Computed values

In experiments on O4SbTa (stibiotantalite, Pna21), the refractive index is 2.404 (at 589 nm, middle principal value). When orthorhombic O4SbTa (No. 30) is calculated with r2SCAN+D3(BJ)-ATM, the ⟨ε_∞⟩ is 5.635 and the directionally averaged long-wavelength refractive index is 2.374.
When CaF2 (fluorite, Fm-3m) is measured, the formation enthalpy is -1228 kJ/mol (298.15 K). When orthorhombic calcium difluoride (No. 62) is calculated with AM05 (remark: doubtful: it includes the strain energy of another functional's geometry), the ΔE_f is -3.83 eV/atom.
We ran HSE06 hybrid DFT on tetragonal ScAgS2 (scandium silver sulfide) (No. 113) and found that its density is 4.648 g/cm3, its average nearest-neighbor distance is 2.552 angstrom, its lattice parameter a is 6.364 angstrom, its unit-cell edge length c is 3.827 angstrom and its average distance from Sc to its 6 nearest neighbors is 2.650 angstrom.
When cubic intermetallic SrCe3Hg4 (No. 229) is calculated with PET-OMat-S (machine-learned potential), the volume is 29.9 Å^3/atom.
When monoclinic Ca4I5P (No. 12) is calculated with HSE06 hybrid DFT (remark: without LO-TO splitting), the highest optical phonon frequency at Γ is 268 1/cm.
When trigonal CaAl2C2 (calcium aluminum carbide) (No. 164) ((0001) plane strained biaxially by -2.4%) is calculated with PBEsol on HSE06 bands+SOC, the orientation-averaged electron mobility at 300 K is 181.5 cm²/Vs, the μ_n (∥ strain plane, avg., 300 K) is 242.0 cm²/Vs, the electron mobility perpendicular to the strained plane at 300 K is 60.36 cm²/Vs, the Tr(μ_h)/3 at T = 300 K is 80.98 cm²/Vs, the average μ_h in the strain plane at 300 K is 96.94 cm²/Vs and the out-of-plane hole mobility at 300 K (normal to the strain plane) is 49.06 cm²/Vs.
When orthorhombic intermetallic Ta2MoCu6Al3 (No. 65) is calculated with DFT-LDA, the calculated energy band gap is 0.00 eV.
We ran optB88-vdW on monoclinic SnTiTe4 (tin titanium telluride) (No. 10) (1.5 GPa) and found that its min. optical phonon freq. at Γ (imag. as negative) is 48.67 1/cm.
When tetragonal ordered Cd0.8Zn0.2S0.8Te0.2 (No. 119) is calculated with Stillinger-Weber (force field), the min. optical phonon freq. at Γ (imag. as negative) is 50.03 1/cm.
We ran PET-OMAD-S (machine-learned potential) on WC-type ruthenium monoboride and found that its volume is 9.9 Å^3/atom.
We ran r2SCAN meta-GGA on cubic intermetallic FeAu7 (No. 225) (remark: not the ground state) and found that its min. optical phonon freq. at Γ (imag. as negative) is 34.70 1/cm.
When LaTe2 (P21/c) is calculated with r2SCAN meta-GGA (remark: without LO-TO splitting), the highest optical phonon frequency at Γ is 150 1/cm.
We ran HSEsol on rhombohedral intermetallic Ca2IrNi (No. 160) (lattice parameters set to Sr2IrNi values) and found that its calculated energy band gap is 0.00 eV.
We ran PET-OMat-S (machine-learned potential) on trigonal KAgSnCl6 (potassium silver tin chloride) (No. 149) and found that its volume is 31.5 Å^3/atom.
When CdCu2O3 (Pmmn) is calculated with HSE06 hybrid DFT, the volume is 12.0 Å^3/atom.
When Ta2NbRuN4 (Pmm2) is calculated with r2SCAN+SOC, the electronic DOS in a window of about ±0.2 eV centered on the Fermi energy is 0.409 states/eV per atom.
We ran r2SCAN meta-GGA on trigonal CsScBiH (cesium scandium bismuth hydride) (No. 156) and found that its density is 4.607 g/cm3, its average nearest-neighbor distance is 2.430 angstrom, its lattice parameter a is 4.887 angstrom, its unit-cell edge length c is 6.760 angstrom and its mean first-shell distance at the Sc site is 1.887 angstrom.
We ran optB88-vdW on Nb6IrSn (Pm-3) and found that its volume is 18.0 Å^3/atom.
When rhombohedral intermetallic YNiGa2 (No. 166) is calculated with DFT (PBEsol), the min. optical phonon freq. at Γ (imag. as negative) is 117.4 1/cm, the phonon-limited in-plane resistivity ρ_ab at 300 K is 18.35 μΩ·cm, the phonon-induced electrical resistivity in the c direction at 300 K is 56.00 μΩ·cm, the electron-phonon interaction constant lambda is 0.403 and the electron MFP at 300 K is 6.644 nm.
When rhombohedral ordered Sn0.5Ge1.5SiN4 (No. 166) is calculated with r2SCAN meta-GGA, the lattice parameter a is 5.788 angstrom, the unit-cell edge length c is 14.29 angstrom, the density is 6.067 g/cm3 and the average nearest-neighbor distance is 1.868 angstrom.
We ran SevenNet-l3i5 (machine-learned potential) on tetragonal TaCoGe (tantalum cobalt germanide) (No. 129) (under uniaxial strain of +1.5% in the [001] direction) and found that its min. optical phonon freq. at Γ (imag. as negative) is 73.47 1/cm.
We ran r2SCAN meta-GGA on orthorhombic intermetallic NbVNi4 (No. 65) and found that its density is 8.617 g/cm3, its average nearest-neighbor distance is 2.511 angstrom, its average distance from Nb to its 10 nearest neighbors is 2.539 angstrom and its average distance from V to its 10 nearest neighbors is 2.530 angstrom.
When monoclinic sodium bisulfide (No. 11) is calculated with G0W0+BSE, the n(589 nm) with excitonic effects is 1.902.
When tetragonal TiAl2Si (titanium aluminum silicide) (No. 139) is calculated with HISS+SOC, the volume is 14.6 Å^3/atom.